Calculated properties

hybrid DFT (HSE06) run on tetragonal NbWCr2 (space group No. 123), Hf atom occupying a W lattice site, 1-in-8 replacement finished: substitutional energy = 0.86 eV
SCAN0 run on rhombohedral LiAgPb2Cl6 (space group No. 146), S atom occupying a Cl lattice site (site 2 of 2), 1-in-18 replacement finished: theoretical max. energy gap near E_F = 2.597 eV, theoretical ε(lowest unoccupied) − ε(highest occupied) = 2.252 eV, total spin moment m_s of the cell = 1 μ_B, maximum atom-resolved spin moment = 0.360 μ_B
AM05 run on rhombohedral Pt2PdNi5 (space group No. 160), Co atom occupying a Ni lattice site (site 4 of 5), x_Co = 20% finished: density of states N(E) averaged over approximately E_F ± 0.4 eV = 1.378 states/eV per atom, spin polarisation near the Fermi level = -59.72 %, total spin moment m_s of the cell = 5.242 μ_B, maximum atom-resolved spin moment = 1.839 μ_B
DFT (r2SCAN) run on monoclinic TaW2S4Se2 (space group No. 8) (remark: doubtful: it includes the strain energy of another functional's geometry) finished: E_form = -0.91 eV/atom
DFT (LDA) run on tetragonal RhNi2Al3 (space group No. 123) finished: density of states N(E) averaged over approximately E_F ± 0.2 eV = 0.364 states/eV per atom
PBEsol+D3 run on GaSF (space group Pnnm), sheet, 1 layer finished: electron affinity χ = 4.81 eV
DFT (PBEsol) run on NpO2 (space group Fm-3m), (110) surface, 3.8 Å film finished: mean NN distance = 2.123 Å, slab thickness between the outermost nuclei = 1.897 Å, smallest interatomic separation = 2.123 Å
PET-OMat-S (machine-learned potential) run on Co4AgAl5 (space group P4/mmm), (110) surface, 6.0 Å film finished: surface energy per unit area = 1.80 J m⁻²
PET-OMat-S (machine-learned potential) run on tetragonal ZrTiPt2Si2 (space group No. 115), Ga atom occupying a Si lattice site (site 2 of 2), 1-in-8 replacement finished: substitutional energy = 0.16 eV
DFT (PBEsol) run on hexagonal Sc2Co3Si (10-10) surface (space group No. 194), thickness t = 8.6 Å finished: surface energy per unit area = 2.34 J m⁻²
hybrid DFT (HSE06) run on monoclinic NiWO4 (nickel tungsten oxide) (space group No. 13), Al atom occupying a Ni lattice site, 1-in-4 replacement (remark: not the ground state; doubtful: it includes the strain energy of another functional's geometry) finished: substitutional energy = -2.26 eV
r2SCAN+SOC run on Hf3Zr3CN3 (space group Cm), neutral Zr-on-Hf antisite (next to 3 C and 3 N), 30-atom cell, from the pure elements (remark: doubtful: it includes the strain energy of another functional's geometry) finished: formation enthalpy = 0.03 eV
hybrid DFT (HSE06) run on cubic V6MoAl (space group No. 200), Ge atom occupying an Al lattice site, 1-in-4 replacement finished: density of states N(E) averaged over approximately E_F ± 0.4 eV = 0.663 states/eV per atom
hybrid DFT (HSE06) run on hexagonal Mg3Y3CuSi2 (space group No. 189), neutral Cu-on-Y antisite, 27-atom supercell finished: density of states N(E) averaged over approximately E_F ± 0.4 eV = 0.249 states/eV per atom
r2SCAN+D3(BJ) run on monoclinic Hf4ZrSTe9 (space group No. 8), 2D sheet, 1 layer thick finished: E_form = -0.99 eV/atom
DFT (r2SCAN) run on orthorhombic ordered HgS0.125Te0.875 (space group No. 42), Ag atom occupying a Hg lattice site (site 2 of 4), 1-in-16 replacement finished: lattice constant a = 9.140 Å, unit-cell edge length b = 18.24 Å, lattice parameter c = 12.98 Å, average nearest-neighbor distance at the 4-coordinate dopant site = 2.750 Å, change in average atomic volume = -1.025 %
DFT (PBEsol) run on rhombohedral Na2TaNbO6 (space group No. 146) finished: transverse sound velocity v_t of the polycrystalline aggregate = 3.367 km s⁻¹, Θ_D (elastic) = 489.4 K
MACE-MPA-0 (machine-learned potential) run on trigonal Zr3TaC2 (space group No. 164) finished: E_form = -0.60 eV/atom
DFT (PBEsol) run on tetragonal Sc5ZrIn4 (110) surface (space group No. 123), thickness t = 9.3 Å finished: work function = 3.73 eV
hybrid DFT (HSE06) run on RuRhCo (space group I4mm), (100) surface, 9.2 Å film (remark: doubtful: the cells may be in different spin or electronic states, so their differences needn't come from the stated change) finished: magnetic moment per atom = 1.02 Bohr magnetons per atom
DFT (r2SCAN) run on monoclinic ZnAl4O7 (space group No. 15), neutral O vacancy (site 2 of 4), 48-atom host supercell, chemical potentials taken from the elemental phases finished: formation enthalpy = 6.35 eV
DFT (r2SCAN) run on orthorhombic ordered W0.5Mo0.5Rh (space group No. 25), neutral W vacancy, 32-atom host supercell, chemical potentials taken from the elemental phases finished: formation enthalpy = 2.77 eV
DFT (r2SCAN) run on Ba2SrCr2O8 (space group R3m) finished: lattice constant a = 5.679 Å, lattice parameter c = 20.97 Å
HSE06@PBE run on pyrite-type magnesium ditelluride (110) surface, thickness t = 12.4 Å finished: theoretical bandgap = 1.68 eV